a-SiO2 with an OH site density of 4.1 sites/nm², reaction [C4H12NSi]* + Mo(CO)6 → [C4H12NSi]Mo(CO)5* + CO at a full inhibitor layer of bis(dimethylamino)dimethylsilane (bound by SiMe2(NMe2)2 + H* → SiC4H12N* + C2H7N; 2.1 per nm²), less one molecule per cell,, 1.45 nm² supercell, gas pressure 10 Pa / transition-state theory on r2SCAN+rVV10 (remark: not checked against measurements; an unconfirmed saddle; one patch of a glass that a learned potential made; the reference layer relaxed to a lower form; the slab has a lower form; with estimated vibrations) / log10 of the net rate per site in s⁻¹, ignoring competing reactions (150 °C): -14.2 / log10 of the net rate per site in s⁻¹, ignoring competing reactions (250 °C): -11.4 / log10 of the net rate per site in s⁻¹, ignoring competing reactions (350 °C): -9.5